Ba2AgAl3Sn4 (space group P-4m2) / r2SCAN / interband ε2 at 0.5 eV 35 / interband ε2 at 0.75 eV 23 / interband ε2 at 1 eV 14 / interband ε2 at 1.25 eV 12 / interband ε2 at 1.5 eV 20 / interband ε2 at 2 eV 25
BaRh2Sn2 (space group I4/mmm) / r2SCAN / interband ε2 at 0.5 eV 27 / interband ε2 at 0.75 eV 29 / interband ε2 at 1 eV 23 / interband ε2 at 1.25 eV 22 / interband ε2 at 1.5 eV 21 / interband ε2 at 2 eV 19
orthorhombic Co3Ge (space group Cmcm) / r2SCAN / interband ε2 at 0.5 eV 55 / interband ε2 at 0.75 eV 37 / interband ε2 at 1 eV 33 / interband ε2 at 1.25 eV 26 / interband ε2 at 1.5 eV 20 / interband ε2 at 2 eV 20
hexagonal ZrPo (space group P63/mmc) / r2SCAN / interband ε2 at 3 eV 11 / interband ε2 at 5 eV 9.0
ullmannite-type PdSbS / r2SCAN / interband ε2 at 0.5 eV 67 / interband ε2 at 0.75 eV 41 / interband ε2 at 1 eV 15 / interband ε2 at 1.25 eV 21 / interband ε2 at 1.5 eV 20 / interband ε2 at 2 eV 14
Ca2AuZn3Ge4 (space group P-4m2) / r2SCAN / interband ε2 at 0.5 eV 76 / interband ε2 at 0.75 eV 37 / interband ε2 at 1 eV 24 / interband ε2 at 1.25 eV 18 / interband ε2 at 1.5 eV 15 / interband ε2 at 2 eV 19
cubic ZnRuFeV (space group F-43m) / r2SCAN / interband ε2 at 3 eV 20 / interband ε2 at 5 eV 8.7
orthorhombic Pt3Rh3Nb2 (space group Pmmm) / r2SCAN / interband ε2 at 3 eV 39 / interband ε2 at 5 eV 8.3